DFT results

Calculations on a neutral C vacancy (next to 6 Ti) in Ti7MoC4 (space group R3m) (24-atom cell, from the pure elements) with PET-OMAD-S (machine-learned potential) yield a formation energy of 2.88 eV.